Simulation summary

We ran r²SCAN on Ca3ScAlSb4 (space group C2) and found that its net magnetization is 0.0 μB/atom.

When CaMgRh2O5 (space group P2_1/m) is calculated with r²SCAN, the calculated direct gap E_g^dir is 0.86 eV.

When Hf3CdB4 (space group P3m1) is calculated with r²SCAN, the mean atomic volume is 13 A^3/atom.

When Nb4VN6 (space group P-6c2) (double counting: fixed, bands: pbesol, kelvin: 600) is calculated with PBEsol+DMFT at 600 K with a fixed double counting, the magnetic-ion character at the poorer band edge in DMFT, set to 0 if gapless or if a wide band determines the gap is 0.00 %.

We ran the learned potential PET-MAD, at its own relaxed structure and not DFT's on scandium monocarbide (space group P6_3/mmc) and found that its MLIP-relaxed volume is 12.56 A^3/atom, its ML-potential energy of formation for structures optimised with the same potential is -0.515 eV per atom and its machine-learned force field energy above the hull of competing phases at MLFF-optimised geometries is 123 meV/atom.

When InTiN2 (space group P3) is calculated with r²SCAN, the mean atomic volume is 13 A^3/atom.

When LaMg2MnGaP4 (space group P2_1/c) is calculated with r2SCAN+rVV10, the mean atomic volume is 23 A^3/atom.

When LiFeAsO4 (space group Fdd2) is calculated with r2SCAN+U (remark: the magnetic order is undecided), the net magnetization is 0.0 μB/atom.